DFT results

Crystal; Symmetry; Case; Functional; Calculated band gap [eV]
Sr2Ir2CuSi3(010); Amm2, orthorhombic; 10.5 Å film; HSE06 hybrid DFT; 0.00
La2NiCuO6; R-3, rhombohedral; -; PBEsol+DMFT; 0.00
Hf3Sc3Au8; Amm2, orthorhombic; -; vdW-DF-cx; 0.00
PtN2; -; (001) film, about 12 Å thick, with P for the outermost N; DFT (PBEsol); 0.00
HoOH(110); F-43m, cubic; 5.5 Å film; r2SCAN meta-GGA; 2.03
Sc2ZrTaNi8Ga4; Imm2, orthorhombic; -; HSE06 hybrid DFT; 0.00
Ti2CoGa(110); P4/mmm, tetragonal; 7.8 Å film; v2-sregTM; 0.00
KBiSeTe(11-20); R3m, rhombohedral; 4.4 Å film; DFT-LDA; 1.74
Nb8Au; I4/mmm; (101) surface, 6.4 Å film; HSE06 hybrid DFT; 0.00
Cu2P(111); Fm-3m, cubic; 15.6 Å film; BLYP; 0.00
MgZrPd2(110); Fm-3m, cubic; 4.6 Å film; r2SCAN meta-GGA; 0.00
V4ZnC2S; P-6m2; (11-20) surface, 4.5 Å film; HSE06 hybrid DFT; 0.00